Si at the coincidence interface of Ir(111) with Si-terminated 3C-SiC(111), one solute atom per 0.77 nm², with SiC strained 1.9% and 1.9% to fit a 4:3 surface-cell match at 30° rotation by r2SCAN meta-GGA (remark: not checked against measurements; an idealized interface, with no sites tried inside the SiC; the conductor would break within itself first; includes a transfer of charge that parted faces wouldn't have) → free-surface segregation energy from a substitutional site in bulk Ir (negative if bound) (solute on the SiC fracture surface) -0.44 eV
Mn at the coincidence interface of Ir(111) with Ti-terminated TiN(111), one solute atom per 1.02 nm², matched at 16:13 surface cells, rotated by 13.9°, TiN strained by 0.8% and 0.8% by r2SCAN meta-GGA (remark: not checked against measurements; an idealized interface, with no sites tried inside the TiN; the conductor would break within itself first) → free-surface segregation energy from a substitutional site in bulk Ir (negative if bound) (solute on the Ir fracture surface) -0.30 eV
sulfur impurity at the CSL Σ9 (221)[11̄0] symmetric tilt boundary in fcc iridium, 1 solute atom per 0.89 nm² by r2SCAN meta-GGA (remark: not checked against measurements) → free-surface segregation energy from a substitutional site in bulk Ir (negative if bound) (solute at its most stable site on either fracture surface) -5.16 eV
Th at the coincidence interface of Ir(111) with N-terminated WC-type TaN(0001), one solute atom per 1.02 nm², matched at 16:13 surface cells, rotated by 13.9°, TaN strained by 2.7% and 2.7% by r2SCAN meta-GGA (remark: not checked against measurements; an idealized interface, with no sites tried inside the TaN; the fracture surfaces are metastable) → free-surface segregation energy from a substitutional site in bulk Ir (negative if bound) (solute on the TaN fracture surface) -5.62 eV
oxygen at the coincidence interface joining Ir(111) to a graphene bilayer, solute density one per 0.83 nm², 13:16 coincidence cell, 13.9° rotation, graphene strained by -0.5% and -0.5% by r²SCAN+rVV10 (remark: not checked against measurements; an idealized interface, with no sites tried inside the graphene) → free-surface segregation energy from a substitutional site in bulk Ir (negative if bound) (solute on the Ir fracture surface) -3.94 eV